First-principles data

When dissociation of adsorbed SiBrCl into SiBr* and Cl* on Si-terminated C54 TiSi2(111) is calculated with harmonic transition-state theory on rev-vdW-DF2 (remark: this method missed its lab check on barriers; the saddle has no imaginary mode on a rigid slab; the surface itself rearranges), the base-10 logarithm of the forward reaction rate constant in s⁻¹ at 200 °C is 7.2, the base-10 logarithm of the forward reaction rate constant in s⁻¹ at 300 °C is 8.1, the base-10 logarithm of the forward reaction rate constant in s⁻¹ at 400 °C is 8.7 and the log10 of the reverse rate constant in s⁻¹ at 300 °C, per site at unit coverages is 9.0.
When HCOOH* → CHOH* + O* on EtCp-precovered Ru(0001) (1.9 EtCp/nm²) (1.59 nm² cell) is calculated with harmonic transition-state theory on optB88-vdW//rev-vdW-DF2 (remark: the same calculation in rev-vdW-DF2 missed its lab check on clean surfaces' barriers), the base-10 logarithm of the forward reaction rate constant in s⁻¹ at 200 °C is 4.1, the base-10 logarithm of the forward reaction rate constant in s⁻¹ at 300 °C is 5.6 and the base-10 logarithm of the forward reaction rate constant in s⁻¹ at 400 °C is 6.6.
When decomposition of adsorbed CH3N(C)CH to adsorbed CH3NC and adsorbed CH on the W(110) surface is calculated with harmonic transition-state theory on RPBE//rev-vdW-DF2, the base-10 logarithm of the forward reaction rate constant in s⁻¹ at 200 °C is 8.6, the base-10 logarithm of the forward reaction rate constant in s⁻¹ at 300 °C is 9.5, the base-10 logarithm of the forward reaction rate constant in s⁻¹ at 400 °C is 10.1 and the log10 of the reverse rate constant in s⁻¹ at 300 °C, per site at unit coverages is -4.7.
We ran harmonic transition-state theory on RPBE//rev-vdW-DF2 on MoOBr4* → MoBr4* + O* on Mo(321) (remark: only an estimate, as no saddle converged; further bonds break past the saddle) and found that its base-10 logarithm of the forward reaction rate constant in s⁻¹ at 200 °C is 11.0, its base-10 logarithm of the forward reaction rate constant in s⁻¹ at 300 °C is 11.3, its base-10 logarithm of the forward reaction rate constant in s⁻¹ at 400 °C is 11.4, its log10 of the reverse rate constant in s⁻¹ at 300 °C, per site at unit coverages is -1.4 and its common logarithm of the reaction probability per molecule striking the surface from the gas at 300 °C is 0.0.
We ran harmonic transition-state theory on RPBE//rev-vdW-DF2 on the reaction Mo((CH3)3CN)2(N(CH3)2)2* → Mo(CH3C(CH2)(CH3)N)((CH3)3CN)(N(CH3)2)2* + H* on Si-terminated hexagonal MoSi2(10-11) (remark: a lower path, on which other bonds change too, may exist; the reactant is unbound in this method, so this means little) and found that its base-10 logarithm of the forward reaction rate constant in s⁻¹ at 200 °C is -8.0, its base-10 logarithm of the forward reaction rate constant in s⁻¹ at 300 °C is -4.4 and its base-10 logarithm of the forward reaction rate constant in s⁻¹ at 400 °C is -1.8.
We ran harmonic transition-state theory on optB88-vdW//rev-vdW-DF2 on the NiSi(010) surface step CH2OH(ad) → HCHO(ad) + H(ad) (Ni/Si-terminated, cell edges b < a < c) (remark: the same calculation in rev-vdW-DF2 missed its lab check on barriers) and found that its base-10 logarithm of the forward reaction rate constant in s⁻¹ at 200 °C is 11.0, its base-10 logarithm of the forward reaction rate constant in s⁻¹ at 300 °C is 11.4, its base-10 logarithm of the forward reaction rate constant in s⁻¹ at 400 °C is 11.6 and its log10 of the reverse rate constant in s⁻¹ at 300 °C, per site at unit coverages is 2.5.
When TaI* + H* → Ta* + HI* on an Al-terminated Al3Ta(110) slab is calculated with harmonic transition-state theory on RPBE//rev-vdW-DF2 (remark: a lower minimum lies just before the saddle), the log10 of the forward rate constant in s⁻¹ at 200 °C, per site at unit coverages is -7.1, the log10 of the forward rate constant in s⁻¹ at 300 °C, per site at unit coverages is -3.4 and the log10 of the forward rate constant in s⁻¹ at 400 °C, per site at unit coverages is -0.8.
We ran harmonic transition-state theory on RPBE//rev-vdW-DF2 on the Rh(211) surface reaction H* + Al(CH3)* → CH4* + Al* and found that its log10 of the forward rate constant in s⁻¹ at 200 °C, per site at unit coverages is -0.4, its log10 of the forward rate constant in s⁻¹ at 300 °C, per site at unit coverages is 1.8, its log10 of the forward rate constant in s⁻¹ at 400 °C, per site at unit coverages is 3.4 and its log10 of the reverse rate constant in s⁻¹ at 300 °C, per site at unit coverages is 4.3.